PBE0-D3(BJ)/SMD//B3LYP-D4 gives the cleavage of the Si–Si bond in the Si cluster model Si(SiH3)(OH)2-SiH3 by aqueous HF2⁻ (extra explicit waters: 3, etchant: 1 M, mechanism: associative) (remark: this method missed its lab check; the change with temperature is unreliable) a log10 of the reaction rate per bond in 1/s from the Eyring equation at 80 °C with 1 M etchant of 3.5.